DFT results

| compound | space group | case | functional | result |
|---|---|---|---|---|
| IrRhCo2(100) slab | I-4m2 | 7.2 Å film | hybrid DFT (HSE06) | work function 4.48 eV |
| ordered Sr0.5Ca1.5PdNiAs4 | Cm | - | MACE-MPA-0 (machine-learned potential) | formation energy -0.72 eV per atom |